Simulation summary

[r²SCAN with HSE06 band edges] ordered Mg0.5Zn0.5O (Pmc21), O self-interstitial (remark: further charges may be stable): number of unpaired electrons (q = +1) = 1, number of unpaired electrons (q = 0) = 0.00, number of unpaired electrons (q = -2) = 0.00
[r²SCAN with HSE06 band edges] Sr3InRhO6 (R-3c), N replacing O, at the defect's most favorable μ limit: formation energy (EF = Eg/2) = 2.88 eV
[r2SCAN] orthorhombic barium metatitanate, excess electron self-trapped as a small polaron (remark: By its imaginary polar vibration the perfect crystal would distort at 0 K, and these numbers are for the undistorted form): EST = 0.12 eV, level depth from the CBM (E_CBM − E) = 0.89 eV, lattice deformation energy = 0.77 eV
[r²SCAN with HSE06 band edges] MgBeO2 (Pna21), Be on Mg's site: number of unpaired electrons (q = +1) = 1, number of unpaired electrons (q = 0) = 0.00
[r2SCAN] Bi2O2(SeO4) (Ccce), (011) facet, terminated by O over Bi: displacement of surface oxygen atoms away from the middle of the slab = -0.03 angstrom
[r2SCAN] Sr4Ca5(101) (I4/mmm), terminated by a half layer of Sr2Ca over SrCa2: work function φ = 2.71 eV
[r2SCAN] TaW3(101) (Immm), terminated by W over Ta: work function φ = 3.92 eV
[DD-RSH-CAM] Bi2WO4(TeO3)2 (C2/c), N replacing O, 8f (0.22, -0.0, 0.45): transition level ε(3+/2+) measured from the VBM = 0.86 eV, transition level ε(3+/2+) measured down from the CBM = 3.72 eV
[r²SCAN+rVV10 with HSE06 band edges] Mg2HgSe3 (Cc), Li on Hg's site (remark: further charges may be stable): transition level ε(0/−) measured from the VBM = 0.52 eV, transition level ε(0/−) measured down from the CBM = 1.68 eV
[r2SCAN] HfCrP (Pnma), neutral Cr vacancy defect, Cr-rich: unrelaxed defect formation energy = 1.11 eV, change in total magnetic moment = 3.9 μ_B
[HSE06] zinc-blende indium monophosphide, Mg replacing In paired with Mg replacing In: E_bind (Mg_In (q = -1) + Mg_In (q = -1) ⇌ (Mg_In–Mg_In) (q = -2), energy released on pairing) = -0.30 eV
[r²SCAN+rVV10 with HSE06 band edges] RbAgSe4 (P212121), Sb on Se's site, site 4a at 0.14 0.36 0.82, in the growth that favours it most: formation energy in the +1 charge state with the Fermi level at the valence band maximum = 0.69 eV, formation energy in the 0 charge state with the Fermi level at the valence band maximum = 1.24 eV, formation energy in the -1 charge state with the Fermi level at the valence band maximum = 2.36 eV